With rev-vdW-DF2, we obtain for Bi2InSbSTe5 (Pm, No. 6) (remark: doubtful: the cell and its end members may not have kept one structure) an energy of mixing from Bi2Sb2STe5 and Bi2In2STe5 in the P2/m structure of -5.705 meV/atom.